Calculated properties

DFT-PBEsol run on TiSn₂S₃Se₃ (space group #156), bismuth-on-tin substitution (site 2 of 2), 1 in every 8 substituted (remark: doubtful) finished: total magnetic moment per cell = 0.023 Bohr magnetons, maximum spin magnetic moment on a single atom = 0.002 Bohr magnetons
DFT-PBEsol run on Li₆MgCl₈ (space group #139), cobalt-on-lithium substitution, 1 in every 12 substituted finished: total magnetic moment per cell = 1.999 Bohr magnetons, maximum spin magnetic moment on a single atom = 1.833 Bohr magnetons
r²SCAN+D3(BJ)-ATM run on ScAl3N4 (space group Pm-3m), neutral N vacancy (next to 4 Al and 2 Sc), 32-atom cell finished: total magnetic moment per cell = 1 Bohr magnetons, maximum spin magnetic moment on a single atom = 0.079 Bohr magnetons
DFT-PBEsol run on zinc oxide (space group #44), nitrogen-on-oxygen substitution, biaxial ε_∥ = -4.5% on (110), 25% N (remark: doubtful) finished: total magnetic moment per cell = 0.221 Bohr magnetons, maximum spin magnetic moment on a single atom = 0.078 Bohr magnetons
DFT-PBE run on LiScCoH₅ (space group #129), neutral cobalt-on-lithium antisite, cell size N_atoms = 32 finished: total magnetic moment per cell = 2.001 Bohr magnetons
DFT-PBE run on Mg₂SnZn₃S₃Se₃ (space group #157), antimony-on-selenium substitution, 1 in every 9 substituted (remark: doubtful: the moment doesn't fit the electron count, so bands are partly filled on this k-mesh) finished: total magnetic moment per cell = 0.750 Bohr magnetons, maximum spin magnetic moment on a single atom = 0.119 Bohr magnetons
r²SCAN+rVV10 run on CdZnTe₂ (space group #1), antimony-on-zinc substitution (site 2 of 2), 1 in every 8 substituted finished: total magnetic moment per cell = 1 Bohr magnetons, maximum spin magnetic moment on a single atom = 0.324 Bohr magnetons
DFT-PBEsol run on α-cesium chloride (space group #221), selenium-on-chlorine substitution, 1 in every 16 substituted finished: total magnetic moment per cell = 1 Bohr magnetons, maximum spin magnetic moment on a single atom = 0.343 Bohr magnetons
DFT-PBEsol run on niobium pyrophosphate (space group #205), vanadium-on-niobium substitution, 1 in every 4 substituted finished: total magnetic moment per cell = 2.12 Bohr magnetons
DFT-PBEsol run on Zn₂InAl₃O₈ (space group #1), nitrogen-on-oxygen substitution (site 1 of 8), 1 in every 16 substituted finished: total magnetic moment per cell = 1 Bohr magnetons, maximum spin magnetic moment on a single atom = 0.406 Bohr magnetons
DFT-PBEsol run on GaSc₅N₆ (space group #187), neutral scandium vacancy (site 2 of 3), cell size N_atoms = 36 (remark: doubtful) finished: total magnetic moment per cell = 0.981 Bohr magnetons
r²SCAN+D3(BJ)-ATM run on wurtzite AlN (space group P63mc), neutral H interstitial, 36-atom cell finished: total magnetic moment per cell = 1 Bohr magnetons, maximum spin magnetic moment on a single atom = 0.470 Bohr magnetons
DFT-PBE run on wurtzite BeO (space group P63mc), Li substituting for Be, under +2.4% of biaxial strain in the (0001) plane, 12.5% Li (remark: doubtful) finished: total magnetic moment per cell = 1 Bohr magnetons, maximum spin magnetic moment on a single atom = 0.207 Bohr magnetons
DFT-PBE run on gallium antimonide (space group #156), neutral gallium vacancy, cell size N_atoms = 36 (remark: doubtful) finished: total magnetic moment per cell = 0.009 Bohr magnetons, maximum spin magnetic moment on a single atom = 0.001 Bohr magnetons
DFT-r2SCAN run on HfZr₃O₈ (space group #121), tantalum-on-zirconium substitution (site 1 of 2), 1 in every 12 substituted finished: total magnetic moment per cell = 1 Bohr magnetons
DFT-PBE run on W₃MoSSe₇ (space group #156), bismuth-on-tungsten substitution (site 3 of 3), 1 in every 9 substituted (remark: doubtful) finished: total magnetic moment per cell = 0.000 Bohr magnetons, maximum spin magnetic moment on a single atom = 0.000 Bohr magnetons
DFT-PBEsol run on Al2NP (space group P3m1), neutral P-on-Al antisite (3-fold site), 36-atom cell (remark: doubtful) finished: total magnetic moment per cell = 0.226 Bohr magnetons, maximum spin magnetic moment on a single atom = 0.106 Bohr magnetons
B3LYP run on AlBNP (space group #160), neutral phosphorus interstitial, cell size N_atoms = 28 (remark: doubtful) finished: total magnetic moment per cell = 0.000 Bohr magnetons, maximum spin magnetic moment on a single atom = 0.000 Bohr magnetons
r²SCAN+rVV10 run on GeSiO₄ (space group #14), bismuth-on-germanium substitution, 1 in every 8 substituted finished: total magnetic moment per cell = 1 Bohr magnetons, maximum spin magnetic moment on a single atom = 0.144 Bohr magnetons
DFT-PBEsol run on PbPTe3, Se substituting for P in a sheet, 1 in 6 (remark: doubtful: the moment doesn't fit the electron count, so bands are partly filled on this k-mesh) finished: total magnetic moment per cell = 0.502 Bohr magnetons, maximum spin magnetic moment on a single atom = 0.051 Bohr magnetons
RPBE run on MgZn₂S₂Se (space group #156), arsenic-on-selenium substitution, +1.5% biaxial strain in the (0001) plane (indexed on the ordered cell), 1 in 4 (remark: doubtful: the moment doesn't fit the electron count, so bands are partly filled on this k-mesh) finished: total magnetic moment per cell = 0.560 Bohr magnetons, maximum spin magnetic moment on a single atom = 0.267 Bohr magnetons
DFT-PBE run on rock-salt strontium sulfide (space group #225), chlorine-on-sulfur substitution, 1 in every 16 substituted (remark: doubtful) finished: total magnetic moment per cell = 0.180 Bohr magnetons, maximum spin magnetic moment on a single atom = 0.005 Bohr magnetons
DFT-PBE run on GaAlP₂ (space group #160), neutral aluminum-on-phosphorus antisite (next to 3 Ga and 1 P), cell size N_atoms = 28 (remark: doubtful) finished: total magnetic moment per cell = 0.205 Bohr magnetons, maximum spin magnetic moment on a single atom = 0.015 Bohr magnetons
SCAN run on rutile nickel fluoride (space group #136), neutral hydrogen at an interstitial site, cell size N_atoms = 24 (remark: doubtful) finished: total magnetic moment per cell = 0.379 Bohr magnetons, maximum spin magnetic moment on a single atom = 1.716 Bohr magnetons